## film of orthorhombic Cu2ZnSiS4(010) on monoclinic V2O5(001)
r²SCAN+rVV10 with HSE06 band edges results
VBO (Cu2ZnSiS4 relative to V2O5): 1.88 eV
CBO (Cu2ZnSiS4 relative to V2O5): 1.75 eV

## film of tetragonal CuInS2(110) on tetragonal Ga2AsP(100) [zincblende (110)]
r²SCAN+rVV10 with dielectric-dependent hybrid r²SCAN band edges results
remark: not checked against measurements
VBO (CuInS2 relative to Ga2AsP): -0.20 eV
CBO (CuInS2 relative to Ga2AsP): -0.89 eV